Simulation summary

[r2SCAN+rVV10] Mn2ScO5(OH) in Cm: formation energy = -2.4 eV per atom
[r2SCAN] BiCl3 in Cmcm: formation energy = -1.1 eV per atom [expt.: BiCl3 (phase not stated): formation enthalpy -379.1 kJ/mol, or -0.9823 eV/atom (298 K)]
[r2SCAN+rVV10] BeAlAsTe in Pca21: formation energy = -0.5 eV per atom
[r2SCAN+U] Pb2MnWO6 in Fm-3m: formation energy = -1.8 eV per atom
[r2SCAN+U] FeOsF6 in P-1: formation energy = -2.1 eV per atom
[r2SCAN+rVV10] CaAl2SbSe4 in P-3m1: formation energy = -1.1 eV per atom
[PBE] alpha-Co2Si: formation energy = -0.4 eV per atom [expt.: formation enthalpy -115.9 kJ/mol (298 K)]
[r2SCAN+rVV10] PbFe2Se4 in I422: formation energy = -0.4 eV per atom
[r2SCAN] KInSn2 in P212121: formation energy = -0.3 eV per atom
[r2SCAN+U] MoF5 in C2/m: formation energy = -2.6 eV per atom [expt.: formation enthalpy -1385 kJ/mol]
[r2SCAN] SrNbS2 in C2/c: formation energy = -1.5 eV per atom
[r2SCAN] Pb2CuGe2O7 in C2/c: formation energy = -1.4 eV per atom
[r2SCAN] Cr3C in Pnma: formation energy = 0.1 eV per atom
[r2SCAN] Li2GeTeO6 in P-31c: formation energy = -1.7 eV per atom
[r2SCAN+rVV10] CrSeI in Pmmn: formation energy = -0.7 eV per atom
[r2SCAN] Ba2CoRuO6 in I4/mmm: formation energy = -2.0 eV per atom